{"compound": "Ba2Ag5Al3", "space_group": "Ibam", "method": "r²SCAN", "product of resistivity and electron mean free path along the least favourable axis [×10⁻¹⁶ Ω m²]": 32.6}
{"compound": "ScZr₂Al", "space_group": "Cmcm", "method": "r²SCAN", "product of resistivity and electron mean free path along the least favourable axis [×10⁻¹⁶ Ω m²]": 24.3}